Computed values

| Crystal | Space group | System | Functional | Remark | Substitution energy [eV] |
|---|---|---|---|---|---|
| orthorhombic GaTa<sub>5</sub>Si<sub>2</sub> | Fmmm | Zn substitutional on Ga, 1 in 4 | HSE06 | doubtful: it includes the strain energy of another functional's geometry | 1.02 |
| orthorhombic Sn<sub>4</sub>Ag<sub>3</sub>AuBa<sub>2</sub> | C222 | Cs substitutional on Ba, 1 in 6 | rev-vdW-DF2 | doubtful: it includes the strain energy of another functional's geometry | 1.86 |
| rhombohedral TaLaBa<sub>2</sub>O<sub>6</sub> | R-3 | Lu substitutional on Ba, 1 in 8 | PET-OMAD-S+D3(BJ) (machine-learned potential) | - | 1.47 |
| orthorhombic Zr<sub>3</sub>GeO<sub>8</sub> | Fmm2 | H substitutional on O (4-fold site), 1 in 16 | PBEsol | - | 5.23 |
| tetragonal TiHfN<sub>2</sub>O | I4mm | Ga substitutional on Ti, 1 in 5 | PBEsol | - | 5.21 |
| tetragonal Al<sub>2</sub>SiSe | I-42d | As substitutional on Si, 1 in 8 | r2SCAN | - | -0.43 |
| tetragonal CuY<sub>5</sub>Te<sub>4</sub> | I4/m | Au substitutional on Cu, 1 in 4 | r²SCAN+SOC | doubtful: it includes the strain energy of another functional's geometry | -1.73 |
| rhombohedral TaS<sub>2</sub>H | R3m | P substitutional on S (site 1 of 2), 1 in 14 | rev-vdW-DF2 | - | 2.42 |
| tetragonal titanium disulphide | I4<sub>1</sub>/amd | Mo substitutional on Ti, 1 in 8 | PBEsol | doubtful | 2.29 |
| orthorhombic ZnCu<sub>2</sub>SiS<sub>2</sub>Te<sub>2</sub> | Fmm2 | Cl substitutional on S, 1 in 8 | r²SCAN+D4 | - | 0.77 |
| hexagonal SnNiNb | P6<sub>3</sub>/mmc | Zn substitutional on Sn, 1 in 12 | r²SCAN+SOC | doubtful: it includes the strain energy of another functional's geometry | 0.05 |
| tetragonal GaTaSc | P4/nmm | Sn substitutional on Ga, 1 in 8 | HSE06 | - | -0.01 |
| chalcopyrite zinc tin diarsenide | - | Cd substitutional on Zn, 1 in 8 | HSE06 | doubtful: it includes the strain energy of another functional's geometry | 0.38 |
| bixbyite scandium sesquioxide | - | Lu substitutional on Sc (site 1 of 2), 1 in 16 | PBEsol | - | 0.25 |
| orthorhombic CZGeS | - | Ir substitutional on Zn, 1 in 4 | PBEsol | - | 2.88 |
| Y5SnS4 | I4/m | Se substituting for S, 1 in 12 | PBEsol | - | 0.48 |
| InGa5Sb6 | P1 | Cd substituting for In, 1 in 4 | HSE06 | doubtful | 0.61 |
| purple plague (gold dialuminide) | Fm-3m | Nb substitutional on Au, 1 in 8 | optB88-vdW | doubtful: it includes the strain energy of another functional's geometry | 2.62 |
| triclinic ordered Si<sub>3.5</sub>Ge<sub>1.5</sub>C<sub>2</sub> | P1 | B substitutional on C (site 1 of 4), 1 in 8 | HSE06 | - | -0.37 |
| monoclinic SnGe<sub>3</sub>SeTe<sub>3</sub> | Pm | Ag substitutional on Sn, 1 in 4 | PET-OMat-S (machine-learned potential) | - | 0.40 |
| trigonal SnZrHf<sub>2</sub>Se<sub>8</sub> | P3m1 | Bi substitutional on Sn, 1 in 4 | mBEEF | doubtful: it includes the strain energy of another functional's geometry | 1.09 |
| tetragonal Al<sub>2</sub>CuCr | P4/mmm | Mn substitutional on Cr, 1 in 8 | HSE06 | doubtful: it includes the strain energy of another functional's geometry | -0.37 |
| monoclinic Al<sub>6</sub>P<sub>5</sub>Sb | C2 | S substitutional on Sb, 1 in 4 | r2SCAN | doubtful | -1.09 |
| NiAs-type titanium(II) selenide | - | Y substitutional on Ti, 1 in 18 | LDA | doubtful: it includes the strain energy of another functional's geometry | -0.22 |